First-principles data

compound; symmetry; system; lab value; functional; calculated E_g [eV]
K₅SnAs₃; P2₁/c; -; -; HSE06@PBE; 1.26
GaHfAs₂F; P6̄m2; -; -; PBE; 0.00
SiC; Cm; -; SiC (4H, P63mc): band gap 3.26 eV (indirect); GFN1-xTB (tight binding); 0.00
PdPtGeSi; Pm; -; -; PBEsol; 0.00
rhombohedral LaFeO₃; -; -; -; HSE06; 3.45
Cs₂TlBiBr₆; Fm3̄m; (001) in-plane biaxial strain of +1.5%, no out-of-plane cell relaxation; -; revPBE+D3(BJ); 1.93
GaB₅N₅As; P3m1; -; -; rev-vdW-DF2; 0.00
AlB₃N₄; Pmm2; 1 GPa; -; PBE+D3(BJ); 2.16
Al4SeS3; P3m1; -; -; PBEsol+D3(BJ); 1.19
tetragonal LaOF; P4/nmm; -; -; PBEsol; 4.55
ZrGe₂SiO₈; Cmmm; -; -; HSE06@PBE; 4.04
zinc-blende BeSe; F-43m; +2% uniaxial strain along [110], other dimensions held; unstrained BeSe (F-43m): band gap 4.0 eV; HSE06@PBE; 3.37